Simulation summary

Task: estimate the ωB97X-D3(BJ) result for the reactant complex (RC) for the ligand-exchange reaction WO(CH$_{3}$)$_{3}$F + Al(CH$_{3}$)$_{3}$ → WO(CH$_{3}$)$_{4}$ + Al(CH$_{3}$)$_{2}$F in the gas phase (spin singlet).
Answer: W-F distance (bond that the reaction breaks) 2.05 Å, W-F Mayer bond order (bond that the reaction breaks) 0.48, Al-C distance (bond that the reaction breaks) 1.98 Å, Al-C Mayer bond order (bond that the reaction breaks) 1.01, W-C distance (bond that the reaction forms) 4.19 Å and W-C Mayer bond order (bond that the reaction forms) 0.00

Q: What does ωB97X-D3(BJ) give for the gas-phase reaction WOF$_{4}$ + HBr → WOBrF$_{3}$ + HF?
A: The W-F distance (reacting bond in the first reactant) is 1.85 Å, the W-F Mayer bond order (reacting bond in the first reactant) is 1.02, the Hirshfeld charge on the W in the first reactant is 1.01 e, the H-Br distance (reacting bond in the second reactant) is 1.42 Å and the H-Br Mayer bond order (reacting bond in the second reactant) is 0.99.